MnCoNi6 (P4/mmm), -3% uniaxial strain along [110], other dimensions held by GGA-PBEsol (remark: doubtful) → ΔE vs. the undeformed cell 12.49 meV per atom
cubic Zr4Co7Ge6 (Im-3m, #229), +0.5% uniaxial deformation along [110] by PET-OMAD-S (machine-learned potential) → ΔE vs. the undeformed cell 0.294 meV per atom, uniaxial stress σ (positive in tension) 1.353 GPa
rhombohedral Ti3HfCN3 (R3m, #160), +1% biaxial strain parallel to (0001) by GFN1-xTB (tight binding) → ΔE vs. the undeformed cell 3.079 meV per atom, mean biaxial stress (tension positive) 3.889 GPa
monoclinic InGa2N3 (Cm, #8), -1% biaxial strain parallel to (001) by GGA-PBEsol → ΔE vs. the undeformed cell 2.585 meV per atom, mean biaxial stress (tension positive) -2.930 GPa